Compound	System	Functional	Remark	Fermi contact term for ⁶⁹Ga [MHz]	Axial hyperfine coupling constant b of ⁶⁹Ga (with A∥ = a + 2b) [MHz]
gallium(III) nitride	fluorine–oxygen complex (Fᵢ–O_N), charge +1, spin 1/2, about C1 symmetry, nucleus: Ga with 4 N at 1.94 Å, 1.94 Å from the atom with the most spin	r²SCAN on HSE06 geometries	this charge is never the stable one; the isotropic part lacks core polarization; in a test radical the isotropic part was over 25% off the all-electron value	-83.2	-2.46